Simulation summary

the fcc Pt (111)/trigonal SrMg2Bi2 (0001) interface was studied in r2SCAN+rVV10, where its shortest film–substrate distance equals 2.59 angstrom and its potential step due to the interface dipole equals 2.50 eV.

Zr4Co2In5 (space group P2/m) was studied in DFT (r2SCAN), where its shear modulus equals 61 GPa and its modulus of elasticity equals 151 GPa.

Ti8ON7 (space group Fm-3m) was studied in DFT (r2SCAN), where its ΔH_f equals -2.05 eV atom⁻¹.

P63/mcm Ti5Si3(10-10) on I-43m Pd16S7(110) was studied in r2SCAN+rVV10, where its separation work equals 4.41 J m-2, its shortest film–substrate distance equals 2.30 angstrom and its work function difference (Ti5Si3 minus Pd16S7) equals -1.41 eV.